First-principles data

When PbSnS2 in R-3m is calculated with DFT (PBE), the lowest zone-center optical phonon frequency (negative if imaginary) is -29.53 1/cm. We ran MACE-MPA-0 (machine-learned potential) on Pt2PdNiSi4 in Pm, No. 6 and found that its lowest zone-center optical phonon frequency (negative if imaginary) is 56.21 1/cm. When SnZn3S4 in Cmmm, No. 65 is calculated with SevenNet-l3i5 (machine-learned potential), the lowest zone-center optical phonon frequency (negative if imaginary) is -95.95 1/cm. When Cd2PI in R3m is calculated with DFT (PBEsol), the lowest zone-center optical phonon frequency (negative if imaginary) is 33.59 1/cm.